Simulation summary

Br6Fr3La [P4_2/m, #84] was studied in r²SCAN+rVV10, where its E_f equals -2.14 eV/atom.
Within r2SCAN, AlPt4Si [P4/mmm, #123] is found to have an ε_2 at 3 eV excluding the intraband (Drude) term of 9.7 and an ε_2 at 5 eV excluding the intraband (Drude) term of 6.5.
NSc2Te [R-3m, #166] was studied in r2SCAN, where its tellurium 5p occupation number per atom equals 4.5 and its DOS-weighted average of E − E_F over occupied Te 5p states equals -3.82 eV.
Within r²SCAN+rVV10, Ba2BiTe4 [C2/m] is found to have a N(E_F) including spin-orbit coupling of 0.36 per eV per atom.